Computed values

formula  case  theory  remark  change in the mean electrostatic potential at boron phosphide's atoms relative to the polar layer's [V]
monolayer boron phosphide on a polar monolayer of α-In2Se3-type Ga2S3  2×2 on √3×√3 cells, rotated by 30°, the polar layer strained to fit, as the polar layer's dipole switches from away from boron phosphide to toward it  rev-vdW-DF2 with spin-orbit coupling  not checked against measurements; rough, as the gap is nearly or fully closed  1.079